Ga2 Ge1 O6 Zn1 (#146)
functional: DFT-r2SCAN
conduction-band effective mass: 0.25 mₑ

potassium silver telluride KAgTe (#129)
functional: DFT-r2SCAN
conduction-band effective mass: 0.17 mₑ

titanium platinum thallium antimonide Ti2Pt2TlSb (#122)
functional: DFT-PBEsol
remark: doubtful
conduction-band effective mass: 0.79 mₑ

strontium platinum hydride Sr2PtH4 (#139)
functional: LAK
conduction-band effective mass: 0.43 mₑ

palladium tin selenide PdSnSe3 (#12)
functional: rVV10
conduction-band effective mass: 0.28 mₑ

LiNb3O8 (C2/c)
functional: DFT-r2SCAN
conduction-band effective mass: 1.52 mₑ

Al3 As1 P2 (#119)
functional: r2SCAN+D4
remark: doubtful
conduction-band effective mass: 0.32 mₑ

Hg1 In1 P1 S1 (#160)
functional: DFT-r2SCAN
conduction-band effective mass: 0.06 mₑ

NaAgCdSnS4 (I-4)
functional: DFT-r2SCAN
conduction-band effective mass: 0.22 mₑ

vanadium lead bromide VPb2Br6 (#12)
functional: rMS-RPBEl
remark: doubtful
conduction-band effective mass: 0.78 mₑ

Ca2 Li1 O1 P1 (#123)
functional: DFT-r2SCAN
conduction-band effective mass: 0.26 mₑ

ScPO4 (scandium orthophosphate) (#13)
functional: vdW-DF3-opt1
remark: doubtful
conduction-band effective mass: 1.24 mₑ